Computed values

thermal ALD cycle IrF6 / purge / HCHO / purge for Ir on Ir(111), doses: 10 Pa for 2 s then 100 Pa for 10 s, with 5 s purges | a mean-field microkinetic model on rev-vdW-DF2 (worse than guessing on published processes) (remark: this model missed its lab check; whether it grows is reversed if a metal atom can join or leave the film with one halogen; no growth of Ir; that may be false, as this functional puts deposition too far uphill) | net Ir growth per cycle (100 °C) 0.00 atoms/nm² | net Ir growth per cycle (200 °C) 0.00 atoms/nm² | net Ir growth per cycle (300 °C) 0.00 atoms/nm² | net Ir growth per cycle (400 °C) 0.0082 atoms/nm²